Calculated properties

| Crystal | System | Functional | out-of-plane kinetic energy of the chlorine atom at 10.13 fs [eV] | out-of-plane kinetic energy of the chlorine atom at 22.49 fs [eV] | out-of-plane kinetic energy of the chlorine atom at 37.92 fs [eV] | out-of-plane kinetic energy of the chlorine atom at 58.24 fs [eV] | out-of-plane kinetic energy of the chlorine atom at 82.09 fs [eV] | out-of-plane kinetic energy of the chlorine atom at 113.89 fs [eV] |
|---|---|---|---|---|---|---|---|---|
| p(2×2)-reconstructed Si(100) slab (initially adsorbate-free, tilted dimers) with Cl added at a surface density of 5.1 nm⁻² | recoil ejection of Cl from the surface, single trajectory, topmost Cl bonded to 1 surface Si atom and given 5.105 eV of kinetic energy along the outward normal, 1.18 nm² supercell, T = 0 K | r2SCAN molecular dynamics | 4.12 | 2.74 | 1.63 | 0.88 | 0.55 | 0.39 |